Computed values

stepped silicon (001)-(2×1) surface, rebonded SB edge structure, all other surface sites capped by H, reaction SiH3Cl(g) → SiH3* + Cl* (dissociative adsorption) at the two atoms of the upper terrace's last dimer (bare Si and bare Si), lateral cell area of 4.73 nm² by r2SCAN+rVV10 (remark: not checked against measurements) -> adsorption energy before reaction (negative if bound) -0.28 eV, reaction energy (from the separated reactants to the product) -2.33 eV
reaction Ti(N(CH3)2)2(Cp)* → Ti(N(CH3)2)2* + (Cp)* on N/Ti-terminated TiN(100) by harmonic transition-state theory on RPBE//rev-vdW-DF2 (remark: DFT didn't follow the whole path) -> log10 of the forward rate constant in s⁻¹ (200 °C) 2.9, log10 of the forward rate constant in s⁻¹ (300 °C) 4.9, log10 of the forward rate constant in s⁻¹ (400 °C) 6.3, log10 of the backward rate constant in s⁻¹ (300 °C, per site at unit coverages) 8.2
am-InGaZnO4, Zn atom (bonded to 5 O at 1.92 to 2.49 Å), quenched sample no. 3, free of defects by r2SCAN (remark: such values missed their lab check; a learned potential made the glass) -> quadrupole coupling C_Q of ⁶⁷Zn -14.0 MHz, field-gradient asymmetry η 0.85
C (space group Fd-3m), Ca substitutional by G₀W₀@r2SCAN + r2SCAN relaxation energies (remark: the host's gap may be too narrow; not converged with the cell's size; not checked against measurements) -> transition level above valence band (0/-1) 2.75 eV
β-Si3N4(0001) (6.0 NH2/nm², 6.0 NH/nm²), Cl atom (bonded to Si; accepting an H bond from N; one of 2 alike) of intact adsorbed SiCl4, at a coverage of 0.67/nm² by HSE06 ΔSCF on r2SCAN+rVV10 geometries (remark: its lab check passed, but had no case like this) -> core-level Cl 2p3/2 binding energy (from the vacuum level of the adsorbate-free surface, calibrated to one measured line) 202.63 eV
amorphous multicomponent oxide with In, Ga and Zn cations in a mole ratio of 10:1:1, In atom (bonded to 5 O; 2.92 Å from the defect) at an O vacancy (charge +2; the missing O was bonded to 3 In; nearest metals In at 2.1 Å, In at 2.3 Å, In at 2.5 Å, In at 2.9 Å and In at 3.4 Å) by HSE06 on r2SCAN geometries (remark: such values missed their lab check, which had only other elements; a learned potential made the glass) -> quadrupole coupling C_Q of ¹¹⁵In 270 MHz
gaseous ZrHF, name: fluorohydridozirconium by ωB97M-V without VV10//ωB97X-D3(BJ) (remark: not checked against measurements) -> mean static electronic polarizability 12.4 Å³
AlH3(ads) → AlH2(ads) + H(ads) on the W(110) surface by harmonic transition-state theory on RPBE//rev-vdW-DF2 -> log10 of the forward rate constant in s⁻¹ (200 °C) 12.7, log10 of the forward rate constant in s⁻¹ (300 °C) 12.7, log10 of the forward rate constant in s⁻¹ (400 °C) 12.7, log10 of the backward rate constant in s⁻¹ (300 °C, per site at unit coverages) 11.2, log10 of the reaction probability per collision from the gas (300 °C) 0.0
3C-CSi, Ta in an interstitial position by r2SCAN -> Bader charge of the Ta atom (defect charge +5) 1.84 e, Bader charge of the Ta atom (defect charge +4) 1.73 e, Bader charge of the Ta atom (defect charge +3) 1.25 e, Bader charge of the Ta atom (defect charge +2) 1.43 e, Bader charge of the Ta atom (defect charge 0) 1.07 e
clean Cu(111) surface versus an a-SiO2 surface with 4.1 OH groups per nm², initial uptake of (diisopropylamino)silane with no inhibitor, under 10 Pa of precursor by transition-state theory on rev-vdW-DF2//r2SCAN+rVV10 (no better than guessing on published processes) (remark: this method missed its lab check on sticking probabilities; first steps on ideal surfaces, not a film's selectivity; one patch of a glass that a learned potential made; the reference surface relaxed to a lower form; the slab has a lower form; this approach missed its lab check on selectivity; uptake on Cu(111) may be too high) -> log10 of the uptake rate on Cu(111) over that on SiO2 (150 °C) 0.1, log10 of the uptake rate on Cu(111) over that on SiO2 (250 °C) 1.0, log10 of the uptake rate on Cu(111) over that on SiO2 (350 °C) 1.9
oxygen interstitial defect in a-In-Ga-O, In/Ga = 1/1, at a site where it rests at charge 0 as a peroxide ion, with O bonded to Ga at 1.97 Å, In at 2.23 Å, In at 2.53 Å, and O bonded to Ga at 1.85 Å, In at 2.34 Å by HISS (remark: a learned potential made the glass; not checked against measurements, and a related check on crystals missed; a single hole may be bound too weakly; one site in one model) -> effective correlation energy U -2.02 eV
the reaction MoOCl* → MoCl* + O* on Mo(111) by r2SCAN+rVV10//rev-vdW-DF2 (remark: the same calculation in rev-vdW-DF2 missed its lab check) -> activation barrier from the adsorbed reactant 0.86 eV